{"formula": "jeppeite (K2Ti6O13)", "sg": "C2/m", "case": "element: O, site: O7", "xc": "the Bethe-Salpeter equation for an X-ray absorption spectrum (on r2SCAN's bands)", "remark": "at one of O's 7 sites", "cross-section at the first peak of the O K edge by the Bethe-Salpeter equation [Mb]": 1.98}
{"formula": "Cd2BeO3", "sg": "Cmc21", "xc": "DFT-HSE06", "formation energy [eV/atom]": -1.58}
{"formula": "DyCd2 intermetallic", "sg": "P6/mmm", "xc": "DFT-PBEsol", "resistivity at 300 K [μΩ cm]": 22.5}
{"formula": "silver cadmium gallium selenide (AgCd2GaSe4)", "sg": "Cm", "xc": "DFT-HSE06", "complexity factor of the electrons in HSE06": 0.9, "electron mass in HSE06, in the lightest direction [mₑ]": 0.10, "electron mass in HSE06, in the heaviest direction [mₑ]": 0.16, "least vertical distance from the electrons' band to the next, near its edge, in HSE06 [eV]": 1.35, "assured complexity factor of the electrons in HSE06": 0.9, "assured density-of-states mass of the electrons in HSE06 [mₑ]": 0.12}
{"formula": "InAsSe", "sg": "Pnma", "xc": "r2SCAN+rVV10", "shear modulus [GPa]": 14, "Young's modulus [GPa]": 35}
{"formula": "Li4Al3Cr3Sb2O16", "sg": "Cm", "xc": "derived from Berry phases under strain for piezoelectricity (r2SCAN+U, with HSE06's ε∞)", "sensing figure of a clamped film [GV/m]": 4.4}
{"formula": "GdNiAl intermetallic", "sg": "P-62m", "xc": "DFT-r2SCAN", "shear modulus [GPa]": 38, "Young's modulus [GPa]": 100}
{"formula": "yttrium indium sulfide (YInS3)", "sg": "P2_1/m", "xc": "r2SCAN+rVV10", "free path beyond which half of the heat is carried at 300 K by the Boltzmann equation in r2SCAN [nm]": 52.6, "share of the heat-carrying phonons' scattering that is by four-phonon collisions at 300 K by the Boltzmann equation in r2SCAN [%]": 30.8}
{"formula": "magnesium cadmium zinc selenide (Mg2CdZnSe4)", "sg": "I-42m", "xc": "r2SCANh", "magnetic moment [μB/atom]": 0.00}
{"formula": "VW7", "sg": "R-3m", "xc": "DFT-r2SCAN", "density [g/cm³]": 17.83, "energy above competing phases [meV/atom]": -1, "cohesive energy [eV/atom]": 7.61, "states at Fermi level [per eV per atom]": 0.38}
{"formula": "Rh4Zn3Sn intermetallic", "sg": "Im-3m", "xc": "DFT-r2SCAN", "formation energy [eV/atom]": -0.51}
{"formula": "La5Ru2 intermetallic", "sg": "C2/c", "xc": "isotropic Eliashberg theory in r2SCAN", "superconducting temperature by isotropic Eliashberg theory [K]": 3.8}
{"formula": "HfZnGa", "sg": "P-6m2", "case": "gap: HSE06, wavelength: 365, period: 100, width: 30, height: 150", "xc": "PBEsol, with independent particles", "film's refractive index n at 365 nm": 3.55, "film's extinction coefficient k at 365 nm": 2.91}
{"formula": "tantalum niobium carbide (Ta2NbC3)", "sg": "Immm", "xc": "the Boltzmann equation for a metal (on r2SCAN's electron-phonon coupling, with PBEsol's spin-orbit correction)", "mean free path of electrons at 300 K [nm]": 3.7, "phonon-limited resistivity at 300 K [μΩ cm]": 22.43, "resistivity at 300 K of a square wire 8 nm wide in r2SCAN, with any correction for spin-orbit coupling [μΩ cm]": 25.4, "Drude lifetime of the electrons at 300 K in r2SCAN, with any correction for spin-orbit coupling [fs]": 3.9, "ratio of the highest to the lowest resistivity by direction in r2SCAN, with any correction for spin-orbit coupling": 1.17, "phonon-limited resistivity at 300 K along the best direction in r2SCAN, with any correction for spin-orbit coupling [μΩ cm]": 20.71}
{"formula": "Zr3Sn4Sb2", "sg": "C2", "xc": "DFT-r2SCAN", "shear modulus [GPa]": 64, "Young's modulus [GPa]": 157}
{"formula": "manganese antimonide (MnSb2)", "sg": "I4/mcm", "xc": "DFT-PBEsol", "largest spin polarisation along any direction of a current that phonons alone scatter [%]": 0.00, "size of the mean spin polarisation of a current that phonons alone scatter [%]": 0.00, "phonon-limited resistivity at 300 K along the best direction [μΩ cm]": 61.97}
{"formula": "Lu(SeO3)Cl", "sg": "Pnma", "xc": "DFT-r2SCAN", "lattice thermal conductivity along a at 300 K by the Boltzmann equation in r2SCAN [W/(m K)]": 1.24, "lattice thermal conductivity along b at 300 K by the Boltzmann equation in r2SCAN [W/(m K)]": 3.78, "lattice thermal conductivity along c at 300 K by the Boltzmann equation in r2SCAN [W/(m K)]": 2.19, "free path beyond which half of the heat is carried at 300 K by the Boltzmann equation in r2SCAN [nm]": 20.6, "mean lattice thermal conductivity with one isotope of each element at 300 K by the Boltzmann equation in r2SCAN [W/(m K)]": 2.43, "share of the heat-carrying phonons' scattering that is by four-phonon collisions at 300 K by the Boltzmann equation in r2SCAN [%]": 19.8}
{"formula": "lithiowodginite (LiTa3O8)", "xc": "r2SCANh", "electronic permittivity": 4.50, "lowest optical vibration at Γ [cm⁻¹]": 64, "highest vibration at Γ, with the longitudinal shift [cm⁻¹]": 927}
{"formula": "potassium lead selenide (KPb4Se5)", "sg": "I4/m", "xc": "DFT-r2SCAN", "calculated band gap [eV]": 0.00}
{"formula": "Ba3Sb2O", "sg": "Pbam", "xc": "Meep, on r2SCAN with the gap of HSE06", "efficiency of a flat lens's zone at 532 nm [%]": 19}
{"formula": "ordered Ga0.5Al0.5Sb", "sg": "R3m", "xc": "G₀W₀@r2SCAN, before the exciton", "calculated band gap by G0W0, before the exciton [eV]": 1.09}
{"formula": "K3B5O8(OH)2", "sg": "Fdd2", "xc": "r2SCANh", "formation energy [eV/atom]": -2.34}
{"formula": "Ca2GeS4", "sg": "Pnma", "case": "(211) surface", "xc": "r2SCAN+rVV10", "surface energy [J/m2]": 0.74}
{"formula": "Ba5Bi2O2", "sg": "Ima2", "xc": "DD-RSH-CAM with spin-orbit coupling", "calculated band gap [eV]": 1.17}